hcp Sc (P63/mmc) by LDA => density of states within about 0.4 eV of the Fermi level 1.653 states/eV per atom
Ti2CSn MAX phase (P63/mmc), Ga substituting for Sn, 1 in 8 by GGA-PBE => density of states within about 0.4 eV of the Fermi level 0.456 states/eV per atom
W2HfMoS4Se4 (Pm) by LDA (remark: doubtful) => density of states within about 0.4 eV of the Fermi level 0.330 states/eV per atom
SrN2 (I4/mmm) by r²SCAN => density of states within about 0.4 eV of the Fermi level 0.515 states/eV per atom
antiperovskite Ni3CdC, Ga replacing Cd (Ga_{Cd}), 1/8 substitution by GGA-PBEsol (remark: doubtful) => density of states within about 0.4 eV of the Fermi level 0.608 states/eV per atom
Nb3C2I (P-3m1) by r²SCAN => density of states within about 0.4 eV of the Fermi level 0.439 states/eV per atom
A15 Mo3Si, Ga replacing Si (Ga_{Si}), 1/8 substitution by GGA-PBE => density of states within about 0.4 eV of the Fermi level 0.500 states/eV per atom
Th2AlH4 (I4/mcm) by r²SCAN => density of states within about 0.4 eV of the Fermi level 0.244 states/eV per atom
Ag5CuSn2 (Pm), Au substituting for Ag (site 3 of 5), 5% Au by GGA-PBEsol => density of states within about 0.4 eV of the Fermi level 0.267 states/eV per atom
SnGe6Si (P3m1) by GGA-PBE => density of states within about 0.4 eV of the Fermi level 0.080 states/eV per atom
Si2CGe (Pmm2), P substituting for Si (next to 4 Ge), 12.5% P by WC => density of states within about 0.4 eV of the Fermi level 0.205 states/eV per atom
TiNb3C4 (Pm-3m) by r²SCAN => density of states within about 0.4 eV of the Fermi level 0.331 states/eV per atom, energy of mixing from TiC and NbC in the Fm-3m structure -19.13 meV/atom
BaCaAl4Ga4 (Cmmm) by rSCAN => density of states within about 0.4 eV of the Fermi level 0.273 states/eV per atom
In3GaAs2N2 (Pm) by LDA => density of states within about 0.4 eV of the Fermi level 0.094 states/eV per atom
Zr2As3P (Pm), Hf replacing Zr (Hf_{Zr}) (site 4 of 4), 12.5% Hf doping by GGA-PBEsol => density of states within about 0.4 eV of the Fermi level 0.180 states/eV per atom
Ti2IrNiSi2 (Pmn21) by GGA-PBEsol => density of states within about 0.4 eV of the Fermi level 0.642 states/eV per atom
ZrWS2 (Pmm2), Se replacing S (Se_{S}) (next to 4 W and 2 Zr), 25% Se doping by TPSS => density of states within about 0.4 eV of the Fermi level 0.629 states/eV per atom
B2 AlRu, Mn replacing Ru (Mn_{Ru}), 1/16 substitution by GGA-PBE (remark: doubtful) => density of states within about 0.4 eV of the Fermi level 0.681 states/eV per atom, net spin moment of the cell 3.086 μB, largest spin moment on one atom 2.978 μB
ZrTi4N5 (R-3m), O substituting for N (site 1 of 3), 1 in 20 by r²SCAN => density of states within about 0.4 eV of the Fermi level 0.390 states/eV per atom
NbW2MoSe8 (Pmm2) by GFN1-xTB (tight binding) => density of states within about 0.4 eV of the Fermi level 0.345 states/eV per atom
Nb4RuAlC2 (P-3m1) by r²SCAN => density of states within about 0.4 eV of the Fermi level 0.475 states/eV per atom
AuGaO2 (P63/mmc) by WC => density of states within about 0.4 eV of the Fermi level 0.066 states/eV per atom
Re2AlB2 (Cmmm), neutral B vacancy (V_{B}), supercell of 25 atoms by LDA => density of states within about 0.4 eV of the Fermi level 0.298 states/eV per atom
TaNbC2 (R-3m), neutral O at an interstitial site (O_{i}), supercell of 32 atoms by GGA-PBE => density of states within about 0.4 eV of the Fermi level 0.320 states/eV per atom